extra Na atom in organosilicate glass (SiCOH) with CH₂ as a quarter of its bridges, q = +1, EF = Eg/2 above the VBM, average of the lowest-energy sites of all cells by DD-PBE0 on r2SCAN geometries (remark: not checked against measurements; the glass is a bond-switching model) -> solution energy relative to a free Na atom -2.50 eV
fluorinated silica glass (SiOF) at 7 at.% F (simulated as Si₃₆F₈O₆₈), one HF molecule by r2SCAN+rVV10 (remark: not checked against measurements; the glass is a bond-switching model) -> dissolution energy at the most favourable site (referenced to the free gas, negative for binding, 5-cell median) -0.49 eV, ZPE-corrected solution energy at the most stable site (relative to the free gas, negative if bound, median of 5 cells) -0.41 eV
cyclo[C(CH₂CH₃)(SiH₃)CHCHCHCH](ad) → C2H5C5H4(ad) + SiH₃(ad) step on the Si termination of IrSi(011) (unit cell with b < a < c) by RPBE//rev-vdW-DF2 (remark: a much lower path may exist; it probably has a faster way to split; further bonds break past the saddle) -> activation barrier relative to the adsorbed reactant 0.62 eV, apparent activation energy relative to the gas-phase reactant 0.50 eV
α-alumina, interstitial Pd by DD-RSH-CAM (remark: a further charge may be stable; a lower state may be missing; the guest may have taken a host atom's site; this method missed its lab check) -> highest stable charge state 4 e
Ge(100)-(2×1) with each dimer carrying OH on one atom and H on the other, OH always on the same side of the row, reaction O-H* + BCl3 → O-BCl2* + HCl (first ligand exchange), 1.28 nm² slab cell by HSE06-D3(BJ)//r2SCAN+rVV10 (remark: not checked against measurements) -> energy of adsorption before reaction, with negative values for bound states -1.51 eV, reaction energy after desorption of the gaseous product, relative to the separated reactants -0.84 eV, reaction energy from separated reactants to adsorbed products, before desorption -1.09 eV, desorption energy of the gaseous product 0.25 eV
one Fe atom on a free-standing trigonal-prismatic (1H) WSe₂ monolayer with two adjacent Se top-bottom pairs missing, at the saddle point for penetration through the sheet by r2SCAN+rVV10 -> sheet distortion energy (E_dist) 2.11 eV
Cu2O(100) with 5.6 bridging OH per nm² (a model of copper's native oxide), reaction O-H* + HfCp2Me2 → O-Hf(C5H5)2Me* + CH4 (HfCp2Me2 = bis(cyclopentadienyl)dimethylhafnium), 1.43 nm² cell by rev-vdW-DF2//r2SCAN+rVV10 (remark: not checked against measurements) -> energy of the adsorbed products relative to the separated reactants -2.36 eV, overall energy change of reaction from isolated reactants to isolated products -2.18 eV, desorption energy of the gaseous by-product 0.18 eV
polar o-phase (Pca21) ZrO₂ (010) film with 6 layers of metal ions and vacuum on both sides, P ∥ c, 1 NH₃(ads) per face, 27 Å² cell by PBEsol on r2SCAN+rVV10 geometries (remark: not checked against measurements; sensitive to the arrangement of H) -> unsigned vacuum potential jump ΔV_vac between opposite faces 0.00 eV